DFT results

* intermetallic La27WPt17 [P1]: DFT (r2SCAN) V/N 28.0 A^3/atom